Calculated properties

Al7Ga2W2 [C2/m]
functional: r²SCAN
volume: 16.0 Å³/atom

Ge2Mg6Sr [P4/mmm], As substitutional on Ge, 1 out of 8
functional: PBEsol
density of states within about 0.4 eV of the Fermi level: 0.358 states/eV per atom

AgAuMg2 [Fm-3m], Pd substitutional on Au, 1 out of 16
functional: vdW-DF-cx
remark: doubtful
density of states within about 0.4 eV of the Fermi level: 0.264 states/eV per atom

Na3NiF6 [P21/c], O substituting for F (site 2 of 3), 1 in 24
functional: PBE0
remark: doubtful: the cell isn't fully relaxed
calculated widest gap near the Fermi level: 3.941 eV
calculated gap between filled and empty levels: 3.941 eV
net spin moment of the cell: 5 μB
largest spin moment on one atom: 0.913 μB

NSc2SnTi [P4/mmm], O substitutional on N, 1 out of 6
functional: r²SCAN
substitution energy: -1.65 eV

CsF5Pb2 [I4/mmm]
functional: PBEsol
remark: doubtful: two programs disagree under PBEsol
lowest optical phonon at the zone centre (negative if imaginary): 46.70 cm⁻¹

Hf5Ir6Mg [Immm]
functional: PET-OMat-S (machine-learned potential)
shear modulus (Hill average): 67.02 GPa
Young's modulus (Hill average): 179.6 GPa
Poisson's ratio (Hill average): 0.340
longitudinal speed of sound in a polycrystal: 4.077 km/s
transverse speed of sound in a polycrystal: 2.007 km/s
elastic Debye temperature: 259.8 K

IrNiO4, (001) film, around 10 Å in thickness, indices relative to the ordered structure's axes
functional: PBEsol
work function: 6.03 eV

CsMoO3 [P21/m]
functional: HSE06
remark: doubtful: it includes the strain energy of another functional's geometry
formation energy: -2.07 eV/atom

CuMgSTe [Cc]
functional: LDA
remark: doubtful: it includes the strain energy of another functional's geometry
energy of mixing from Cu2STe and Mg2STe in the I-42d structure: 81.65 meV/atom

GaHRbSb(11-20) surface [P3m1], 4.4 Å thick film
functional: r²SCAN+D4
remark: doubtful: it includes the strain energy of another functional's geometry
surface energy: 0.41 J/m2

WRh3 [Pmmn], (100) surface, 6.5 Å film
functional: PBEsol
density of states within about 0.2 eV of the Fermi level: 1.267 states/eV per atom